Simulation summary

Al6Ba4O12Te [I-43m], temperature: 300
functional: Boltzmann equation in PET-MAD, on a structure that the potential relaxed and DFT didn't
wave-like tunneling fraction of κL at 300 K from the Boltzmann transport equation with a machine learning potential: 12.93 %
4ph share of the total scattering rate of heat-carrying phonons at 300 K (phonon BTE with an ML potential): 5.7 %
Λ at κ_cum/κL = 0.5 (MLP-based phonon BTE, 300 K): 11.5 nm
phonon thermal conductivity along a at 300 K from the BTE with MLIP force constants: 3.38 W/(m K)
κ_lat along the b axis at 300 K from the phonon Boltzmann equation with a machine-learned potential: 3.38 W/(m K)
MLIP-based BTE lattice thermal conductivity along c at 300 K: 3.38 W/(m K)

BaFN3 [P63/mmc]
functional: HSE06, of the electrons alone, at long wavelengths
birefringence: 0.317
refraction index: 1.565

C2ReTa3 [P4mm]
functional: r2SCAN meta-GGA
atomic volume: 13.1 A^3/atom

Cu2LiMn6Te9 [Imm2]
functional: r2SCAN meta-GGA
theoretical band-gap energy: 0.00 eV

CaMg2(PO4)2 [P-3]
functional: HSE06 hybrid DFT
theoretical band-gap energy: 6.82 eV

Si10Ta2W3 [C2/m], (1 5 1) surface plane
functional: r2SCAN meta-GGA
surface formation energy: 2.20 J/m^2

MoGeSi [P3212], temperature: 300
functional: Boltzmann equation in r²SCAN
Tr(κL)/3 (r2SCAN, T = 300 K): 9.7 W/(m K)
worst-direction phonon thermal conductivity kph at 300 K (Boltzmann transport, r2SCAN): 8.55 W/(m K)
max-to-min anisotropy ratio of the phonon thermal conductivity at 300 K from r²SCAN BTE calculations: 1.41
mean ratio of phonon line width to phonon frequency at 300 K (DFT-BTE, r2SCAN): 0.74 %
ratio of coherence conductivity κc to total lattice thermal conductivity κL at 300 K (BTE with the r2SCAN functional): 2.11 %

Ag2HgS3SiTe [Cm]
functional: PBEsol, with the gap widened to HSE06's
electronic dielectric constant with a scissor shift to the HSE06 band gap: 7.7
static dielectric constant with the band gap corrected to the HSE06 value: 14.3

Cu3Nb4ScZr [P4/nmm]
functional: r2SCAN meta-GGA
phonon-limited resistivity at 300 K along the most conductive direction (r2SCAN): 37.65 uOhm cm
ρ_max/ρ_min over crystal directions in r2SCAN: 5.64
phonon-limited resistivity at 77 K from the Ziman formula (r2SCAN): 8.99 uOhm cm
r2SCAN phonon-limited TCR at 300 K: 0.355 % per K
τ_Drude (300 K, r2SCAN): 4.3 fs
plasma energy ħω_p (r2SCAN): 4.69 eV

GeMgO3 ilmenite, temperature: 300
functional: r2SCAN meta-GGA
largest eigenvalue of κ_lat (r2SCAN, phonon BTE, T = 300 K): 18.14 W/(m K)
average lattice thermal conductivity κL at 300 K without isotope scattering (Boltzmann transport equation, r2SCAN): 17.46 W/(m K)
Γ_4ph/Γ_total of heat-carrying phonons at 300 K (r2SCAN, BTE): 2.7 %
thermal-conductivity-weighted median phonon mean free path at 300 K from r2SCAN BTE calculations: 66.9 nm
κL along a at 300 K (BTE, r2SCAN): 18.14 W/(m K)
lattice thermal conductivity along the b axis at 300 K (BTE, r2SCAN): 18.14 W/(m K)

BaIn2P2 [R-3m]
functional: r²SCAN+rVV10
magnetic moment per atom: 0.00 μ_B/atom

Ag7Al2Ge2Ni5Zn2 [P4/mmm]
functional: r2SCAN meta-GGA
mass per unit volume: 9.01 g/cm^3
energy relative to the most stable decomposition products: 56 meV/atom
cohesive energy per atom: 3.59 eV per atom
total density of states (TDOS) at EF: 0.32 per eV per atom

INa2O6Pr [P21/c]
functional: r2SCAN meta-GGA
atomic volume: 13.4 A^3/atom

V7MnFe16Ga4Al4 [I4/mmm]
functional: r2SCAN meta-GGA
shear modulus: 156 GPa
Young's modulus: 385 GPa

Sb2Te [P-3m1], (01-11) surface plane
functional: r²SCAN+rVV10
vacuum work function: 4.64 eV

Al6LiTi [Fm-3m]
functional: r2SCAN meta-GGA
bulk elastic modulus: 95 GPa

Br2Ca2FH [P42/nmc]
functional: r²SCAN+rVV10
atomic volume: 19.6 A^3/atom

GeOsSe [Pmn21]
functional: r²SCAN+rVV10
formation energy from the elements: -0.18 eV per atom

Fe5O6 [P-1]
functional: r²SCAN+U with independent particles and r²SCAN+U's gap
polarization anisotropy of the absorption onset: 0.31 eV
independent-particle electronic dielectric constant: 5.82
linear absorption coefficient at a wavelength of 589 nm: 1.05 per μm
maximum theoretical power conversion efficiency (PCE) of a solar absorber layer 30 nm thick: 6.7 %

Te3Se [P3121], wavelength: 940, thickness: 600, diameter: 5, bias: 1.2, gap: HSE06, bands: hse06
functional: HSE06, with r²SCAN's spin-orbit correction
theoretical bandgap of the photodiode absorber: 0.67 eV

RhIrSe3 [R-3], start: HSE06, carriers: holes
functional: G0W0@HSE06, with spin-orbit coupling where it matters, averaged at 300 K, over all directions
average hole effective mass (G0W0): 0.55 m_e

B4HfIr3 [P63/m]
functional: Meep, on r²SCAN
dense L/S contrast of the mask: 96.3 %
two-pitch best-focus delta of the mask: 5.1 nm

Ba5Hf5KNbO18 [Pmmm]
functional: a learned potential, harmonic, on a structure that the potential relaxed and DFT didn't
lowest zone-center optical phonon frequency (MLIP, imaginary shown as negative): 71 1/cm
MLIP highest zone-center phonon frequency without the non-analytical correction: 844 1/cm
minimum phonon frequency over cell-doubling q-points with a machine-learned interatomic potential (negative values denote imaginary frequencies): 41 1/cm
MLIP minimum phonon frequency ω_min (negative if imaginary, otherwise 0): 0 1/cm
MLIP maximum phonon frequency: 845 1/cm
average vibrational frequency calculated with a machine-learned force field: 295 1/cm

PaRu2Y2 [Immm]
functional: r2SCAN meta-GGA
Allen-Dynes logarithmic average frequency ωln calculated with the r2SCAN functional: 9.6 meV
clean-limit London penetration depth (r2SCAN): 110 nm
clean-limit coherence length: 25 nm
superconducting gap variation over the Fermi surface (r2SCAN): 45 %
electron–phonon coupling constant times mean square phonon energy in r2SCAN: 128 meV²